Simulation summary

Q: What does r2SCAN give for CuMg2Se3 (P63/mcm)?
A: The quadrupole coupling size (Mg) is 2.21 MHz, the highest NQR line (Mg) is 0.663 MHz, the field gradient Vzz (Se) is -9.39 ×10²¹ V/m² and the field gradient's asymmetry (Se) is 0.04.

Task: estimate the r2SCAN+U result for Cr2OCl2 (Fddd).
Answer: quadrupole coupling size (O) 0.615 MHz, highest NQR line (O) 0.163 MHz, field gradient Vzz (Cl) -8.67 ×10²¹ V/m², field gradient's asymmetry (Cl) 0.21, quadrupole coupling size (Cl) 17.1 MHz and highest NQR line (Cl) 8.63 MHz

Q: What does r2SCAN+U give for BaNiSe2O6 (Pnma)?
A: The quadrupole coupling size (Ni) is 3.54 MHz and the highest NQR line (Ni) is 1.83 MHz.

Q: What does r2SCAN give for Bi2RuSc6 (P-62m)?
A: The quadrupole coupling size (Bi) is 15.6 MHz and the highest NQR line (Bi) is 2.58 MHz.